Simulation summary

monoclinic Cu3POSe3 (space group Cm) by r²SCAN → average second-order on-site IFC of Cu atoms 63 N/m, average second-order on-site IFC of P atoms 417 N/m, average second-order on-site IFC of O atoms 253 N/m, average second-order on-site IFC of Se atoms 150 N/m
orthorhombic RbAlF4 (space group Pmmn) by r²SCAN → average second-order on-site IFC of Rb atoms 40 N/m, average second-order on-site IFC of Al atoms 390 N/m, average second-order on-site IFC of F atoms 148 N/m